cerussite (PbCO3) (Pnma, #62)
functional: G0W0 from r2SCAN
calculated minimum direct G0W0 band gap without excitonic effects: 5.53 eV